r2SCAN gives Fe3Co4Si [P4/mbm] a formation enthalpy of -0.28 eV/atom.
r²SCAN+rVV10 gives Tl2Hg3Te4 [Pmc21] a formation enthalpy of -0.20 eV/atom.
r²SCAN+U predicts that CrMoO4 [I41md] has a crystallographic density Dx of 5.53 g/cc.
the relaxation of a second structure type (r²SCAN) gives LiZnP (lithium zinc phosphide) [P63/mmc] a DFT bandgap difference (half-Heusler minus original structure) of -0.26 eV and a volume difference of the half-Heusler phase relative to the original structure of -6.6 %.